- Cu in Fm-3m, cleavage through a sheet of S on Cu sites in the (111) plane, 9.04 S per nm² or 1 per 2 primitive cells of the plane, neutral cell, cut between atomic planes 2.06 Å apart: PBEsol on rescaled r²SCAN geometries (remark: the same calculation in r2SCAN missed its lab check) change in relaxed work of separation per S atom (bulk-to-surface segregation energy, negative if embrittling) -1.24 eV, relative change in relaxed W_sep vs. the pure crystal -55.1 %